First-principles data

When interstitial H in 3C-SiC in F-43m (net spin 1 μB at charge 0 and 0 μB at charge -1, in a metastable form at charge 0) is calculated with HSE06 hybrid DFT (remark: one charge is never the lowest (negative U); such values missed their lab check), the 0 K emission peak width (FWHM) for capture of a CBM electron by the 0 charge state is 0.43 eV.
When a pair made of a titanium substitutional on silicon and a magnesium substitutional on silicon (Ti(Si)–Mg(Si)) in β-Si3N4 in P63/m, no. 176 (spin state with total moment 1 μB for defect charge -1 and 0 μB for defect charge -2) is calculated with DD-r2SCAN (remark: such values missed their lab check), the 0 K emission peak width (FWHM) for capture of a CBM electron by the -1 charge state is 0.70 eV and the luminescence band width at 0 K for capture of a hole by the defect with charge -2 is 0.61 eV.